Calculated properties

| compound | space group | system | method | remark | result |
|---|---|---|---|---|---|
| monoclinic ZrO2 | P21/c | Sc on Zr's site next to Sc on Zr's site, charge -1, spin 1/2, about C1 symmetry, nucleus: Sc with 7 O at 2.06 to 2.35 Å, part of the defect, 2.19 Å from the atom with the most spin | HSE06 | not checked against measurements; this charge is never the stable one | nuclear quadrupole coupling constant of ⁴⁵Sc -12.2 MHz; η_Q 0.08 |
| anti-aligned MgCl2-on-PtSe2 bilayer in the AbC AcB registry | - | atomic planes listed from the bottom, A/B/C for anions, layers strained to share one in-plane unit cell | HSE06 on r²SCAN+rVV10 geometries | not checked against measurements | calculated E_gap 1.91 eV |
| single-layer InSe stacked on polar single-layer Ga2Te3 with the α-In2Se3 structure | - | 1x1 on 1x1, misfit strain in the polar layer, its P away from InSe, 6-coordinate side at the interface | rev-vdW-DF2 | not checked against measurements; rough, as the gap is nearly or fully closed; sensitive to the choice of valence shells | energy per unit area required to separate the layers 17.52 meV/Å^2; distance from the top atomic plane of the lower layer to the bottom atomic plane of the upper layer 3.110 Å |
| single substitutional H impurity in the surface plane of Pd(111) | - | H at the vacancy edge, cost of creating the vacancy included | rev-vdW-DF2 | - | H z-coordinate relative to the top atoms of the clean slab (positive towards vacuum) 0.58 Å; H offset from the lattice site 1.66 Å; shortest d(H–Pd) 1.71 Å; Bader effective charge of H -0.05 e; maximum atomic displacement d_max in the host 0.06 Å |
| SiH2Cl–H bond-breaking step SiH3Cl* → SiH2Cl* + H* on Si-terminated t-MoSi2(112) with 1.8 C6H6 nm⁻² preadsorbed | - | slab cell with a surface area of 1.65 nm² | RPBE//rev-vdW-DF2 | not checked against measurements; an adsorbed state may be short-lived | energy change of the surface reaction, each species adsorbed on its own -0.66 eV |
| gaseous Hf(CH3O)(MeCp)(CH3)(NH2) | - | - | ωB97X-D3(BJ) | - | molecular dipole moment 1.83 D |
| (101)-oriented alpha-cristobalite SiO2 with a silanol number of 4.9 OH/nm2 (all single silanols) | - | reaction O-ZrI3* + H2O → O-ZrI2(OH)* + HI (co-reactant's ligand exchange; following O-H* + ZrI4 → O-ZrI3* + HI; the grafted Zr is bonded to one O and one OH of the surface), A_cell = 1.63 nm² | rev-vdW-DF2//r²SCAN+rVV10 | not checked against measurements; includes a rearrangement of the surface | pre-reaction adsorption energy (negative = energetically favorable) -0.98 eV |
| Al diffusion along the Σ7 (111) twist grain boundary in fcc Cu | - | - | r²SCAN | this method missed its lab check | migration barrier of the Al_Cu–V_Cu complex in the [3-2-1] direction 0.89 eV; migration barrier of the Al_Cu–V_Cu complex in the [14-5] direction 0.90 eV |